With DFT-r2SCAN, we obtain for Cs₃NF₆ in P1̄ an E_form of -1.78 eV per atom.
With r²SCAN+rVV10, we obtain for KTl2AsCl6 in C2/m an E_form of -1.28 eV per atom.
Calculations on Mg₂CrRuO₆ in R3 with r²SCAN+U yield an E_form of -2.23 eV per atom.
With DFT-PBE, we obtain for Mn₅FeP₃ in Ama2 an E_form of -0.47 eV per atom.
Calculations on CsMnS₂ in I4̄2d with r²SCAN+rVV10 yield an E_form of -1.12 eV per atom.
Calculations on Li₅AgS₃ in Imm2 with r²SCAN+rVV10 yield an E_form of -1.26 eV per atom.
With DFT-r2SCAN, we obtain for BaIn in Cmcm an E_form of -0.58 eV per atom.
Calculations on Cs₂Co₃O₆ in P1 with r²SCAN+U yield an E_form of -1.20 eV per atom.